Calculated properties

At the AM05 level, a neutral molybdenum-site vacancy (VMo) in Mo6PtGa (Pm-3, no. 200) (relative to the pure elements, supercell of 32 atoms) (remark: doubtful: it includes the strain energy of another functional's geometry) shows a formation enthalpy of 3.26 eV.